DFT results

gas-phase reaction Ru(tmm)(CO)2 + HOSiH2OSiH2OH → RuH(OSiH2OSiH2OH)(tmm)(CO)2, second reactant: a molecular model of a pair of neighbouring silanols; surface modeled: silica; tmm: trimethylenemethane by ωB97X-D3(BJ) → Hirshfeld charge on the Ru in the first reactant 0.34 e, H-O distance (reacting bond in the second reactant) 0.97 Å, H-O Mayer bond order (reacting bond in the second reactant) 0.93
the gas-phase reaction Ru(dmbd)(CO)2 + SiH3NHSiH3 → RuH(N(SiH3)2)(dmbd)(CO)2, second reactant: a molecular model of an imide bridge; surface modeled: silicon nitride; dmbd: 2,3-dimethylbutadiene by ωB97X-D3(BJ) → Hirshfeld charge on the Ru in the first reactant 0.30 e, H-N distance (reacting bond in the second reactant) 1.01 Å, H-N Mayer bond order (reacting bond in the second reactant) 0.91
formation of Ru(SiH₂Cl)Cl(CO)₄ from Ru(CO)₄ and SiH₂Cl₂ by gas-phase oxidative addition by ωB97X-D3(BJ) → Hirshfeld charge on the Ru in the first reactant 0.13 e, Si-Cl distance (reacting bond in the second reactant) 2.04 Å, Si-Cl Mayer bond order (reacting bond in the second reactant) 1.18, Hirshfeld charge on the Si in the second reactant 0.35 e
gas-phase reaction Ru(chd)(CO)2 + B(OH)(OSiH3)2 → RuH(OB(OSiH3)2)(chd)(CO)2, second reactant: a molecular model of boron's hydroxyl; surface modeled: silica; chd: 1,3-cyclohexadiene by ωB97X-D3(BJ) → Hirshfeld charge on the Ru in the first reactant 0.30 e, H-O distance (reacting bond in the second reactant) 0.96 Å, H-O Mayer bond order (reacting bond in the second reactant) 0.91